DFT results

| Formula | Space group | Case | Method | Remark | Result |
|---|---|---|---|---|---|
| Ga2B5N6As | Cm | neutral B vacancy (site 3 of 5), 42-atom cell, from the pure elements | DFT (PBEsol) | - | defect formation enthalpy ΔH<sub>f</sub> 2.7 eV |
| Ag3Al | C2/m | (100) surface, 6.0 Å film | r2SCAN meta-GGA | - | surface formation energy 1.1 J m-2 |
| LiLa4Ti3O12 | P-1 | neutral La-on-Ti antisite (site 2 of 3), 40-atom cell | r2SCAN-L | - | electronic density of states near the Fermi level (within about 0.4 eV) 0.164 states/eV per atom; degree of spin polarisation around E<sub>F</sub> 7.39 %; highest spin magnetic moment among all atomic sites 0.054 μB |
| Bi<sub>2</sub>CsBr<sub>7</sub> | P-1 | Pb-on-Bi substitution (PbBi) (site 2 of 2), 1 in 8 | r2SCAN meta-GGA | - | total magnetic moment per cell 1 μB; highest spin magnetic moment among all atomic sites 0.177 μB |
| AgSbGa<sub>2</sub>S<sub>5</sub> | - | Sn-on-Sb substitution (SnSb) in a sheet, 1 in 4 | DFT (PBEsol) | doubtful | total magnetic moment per cell 0.333 μB; highest spin magnetic moment among all atomic sites 0.039 μB |
| ordered In<sub>0.5</sub>Ga<sub>0.5</sub>As<sub>0.5</sub>Sb<sub>0.5</sub> | P222<sub>1</sub> | Te-on-Sb substitution (TeSb), 1 in 8 | HSE06 hybrid DFT | - | calculated highest occupied to lowest unoccupied eigenvalue gap 0.000 eV |
| ordered Cd<sub>0.75</sub>Hg<sub>0.25</sub>Te | P3m1 | neutral Cd vacancy (VCd) (site 3 of 3), 32-atom cell, from the pure elements | r2SCAN+D3(BJ) | - | defect formation enthalpy ΔH<sub>f</sub> 2.8 eV |
| Ta6Cr5Mn | Immm | (001) surface, 6.5 Å film | HSE06 hybrid DFT | - | magnetic moment per atom 0.9 Bohr magnetons per atom |
| Hf2MoPd | Fm-3m | (110) surface, 11.5 Å film | DFT-LDA | - | electronic density of states near the Fermi level (within about 0.2 eV) 0.751 states/eV per atom |
| CuZn3Ga | Cmcm | (100) surface, 4.3 Å film | DFT (PBEsol) | - | surface formation energy 0.9 J m-2 |
| (001)-oriented CrBr<sub>2</sub> surface | P4<sub>2</sub>/mnm | 5.6 Å film | r2SCAN meta-GGA | - | highest spin magnetic moment among all atomic sites 3.860 μB |
| (11-20)-oriented rhombohedral BiBaO<sub>3</sub> surface | R-3 | 9.3 Å film | DFT (PBEsol) | - | IP 5.1 eV |
| GaSr<sub>2</sub>BaO<sub>4</sub>F | I4/mcm | Cd-on-Ga substitution (CdGa), 1 in 4 | r2SCAN meta-GGA | - | total magnetic moment per cell 1 μB; highest spin magnetic moment among all atomic sites 0.207 μB |
| Al<sub>3</sub>AgTi | R3m | neutral Ti-on-Al antisite defect (TiAl) (next to 9 Al and 3 Ti), 35-atom cell, from the pure elements | PET-OMat-S (machine-learned potential) | - | defect formation enthalpy ΔH<sub>f</sub> -0.5 eV |
| (001)-oriented Ag<sub>3</sub>Au<sub>2</sub> surface | Immm | 7.2 Å film | DFT-LDA | - | electronic density of states near the Fermi level (within about 0.2 eV) 0.288 states/eV per atom |
| NbW3Co8 | P-4m2 | - | r2SCAN meta-GGA | - | calculated energy band gap 0.0 eV |
| Co<sub>4</sub>TaTi<sub>5</sub> | P4/mmm | - | MACE-MPA-0 (machine-learned potential) | - | C<sub>44</sub> 57.48 GPa; Hill-averaged Poisson ratio 0.387; polycrystalline longitudinal sound velocity 5.247 km/s; transverse sound velocity v<sub>t</sub> of the polycrystalline aggregate 2.253 km/s; Debye temperature from elastic constants 314.0 K |
| RhNaK<sub>2</sub>H<sub>6</sub> | P-3m1 | Ba-on-K substitution (BaK), 1 in 12 | mBEEF | doubtful: it includes the strain energy of another functional's geometry | energy of substitution 0.2 eV |
| ZnMnF<sub>4</sub> | Pnc2 | neutral Zn-on-Mn antisite defect (ZnMn), 24-atom cell | PBEsol+DMFT | not the ground state | long-time d-shell moment in the paramagnet (maximum over sites) 4.923 μB; maximum instantaneous local moment of a d shell 4.931 μB |
| (100)-oriented BiTl<sub>5</sub>Te<sub>4</sub> surface | C2/m | 9.6 Å film | DFT-LDA | - | calculated energy band gap 0.4 eV |
| ZrGe<sub>5</sub>N<sub>8</sub> | I-4 | neutral Ge vacancy (VGe) (site 2 of 2), 28-atom cell | B3LYP | doubtful: the cell, or its vacuum, may be too small for this result | calculated largest E<sub>g</sub> near the Fermi energy 2.195 eV; calculated highest occupied to lowest unoccupied eigenvalue gap 2.195 eV; total magnetic moment per cell 2 μB; highest spin magnetic moment among all atomic sites 0.561 μB |
| AuPdSc<sub>2</sub> | P4/mmm | Lu-on-Sc substitution (LuSc), 1 in 16 | r2SCAN+SOC | doubtful: it includes the strain energy of another functional's geometry | energy of substitution 0.0 eV |
| V4C3 | R-3m | - | BLYP | doubtful: it includes the strain energy of another functional's geometry | E<sub>f</sub> -0.6 eV/atom |
| (110)-oriented Au<sub>4</sub>TiMg surface | P4/mmm | 4.8 Å film | r2SCAN+SOC | - | WF 4.6 eV |